First-principles data

Crystal & Space group & System & Functional & Result \\
\hline
LaLuO3 & P63/mmc & - & WC & m$_e$* 0.43 mₑ \\
Nb6WMo5 & Immm & (001) surface, 13.6 Å film & BEEF-vdW & DOS within ~0.2 eV of E$_F$ 0.881 states/eV per atom \\